Computed values

Within DFT (r2SCAN), crystalline MoW deposited on a-Al₂O₃, with 4.5 O/nm² at the interface (remark: a learned potential made the glass) is found to have a work function of the metal surface exposed by separating the interface of 5.159 eV and an unrelaxed work of separation of 1.946 J m-2.
Within r²SCAN+rVV10, the Y₂BiO₂(001)/RuP₂(101) interface is found to have a shortest nearest-neighbor distance across the interface of 2.85 Å and an interfacial dipole of -0.69 eV.
Within DFT (r2SCAN), crystalline TaZrN₂ deposited on a-ZrO₂, with 7 O/nm² at the interface (remark: a learned potential made the glass; this method failed its lab check) is found to have an effective workfunction Φ_eff of 4.291 eV.
largely disordered Cu₃Tl deposited on a-ZrO₂, with 2 O/nm² at the interface was studied in DFT (r2SCAN) (remark: a learned potential made the glass; this method failed its lab check), where its effective workfunction Φ_eff equals 4.548 eV.